Calculated properties

a-InGaZnO₄ at a low density of 5.53 g/cm³, O atom (bonded to 3 In; 3.06 Å from the defect) at an O vacancy holding one H (charge +1; as H on metal; the missing O was bonded to 2 In and 1 Zn; nearest metals In at 1.9 Å, In at 2.0 Å, In at 3.2 Å, Zn at 3.4 Å and In at 3.4 Å) | HSE06 on r2SCAN geometries (remark: such values missed their lab check; a learned potential made the glass; includes a lasting rearrangement of the glass) | electric quadrupole coupling constant C_Q of the O-17 nucleus 4.55 MHz
gaseous Ge(O)Me2, name: dimethyloxogermanium | ωB97M-V without VV10//ωB97X-D3(BJ) (remark: not checked against measurements) | isotropic static electronic polarizability 8.79 Å^3